Calculated properties

Calculations on a surface Zr atom (bonded to 6 O, and to N of the adsorbate; 1.3 Å below the adsorbate-free surface's top heavy atom) beside the adsorbed product of the step O-H* + O-Hf(NEtMe)3* → (O)2Hf(NEtMe)2* + HNEtMe (earlier: Hf(NEtMe)4 binds at O-H and loses NEtMe as HNEtMe) on monoclinic ZrO₂(1̄11) hydroxylated to 4.5 bridged OH groups/nm² (adsorbed at an areal density of 0.75/nm²) with HSE06 ΔSCF on r²SCAN+rVV10 geometries (remark: its lab check passed, but had no case like this; its calibration, in a metal, may not carry over; the product may have lower forms; less sure for a transition metal in a compound) yield a core-level Zr 3d5/2 binding energy (from the vacuum level of the adsorbate-free surface, calibrated to one measured line) of 186.02 eV.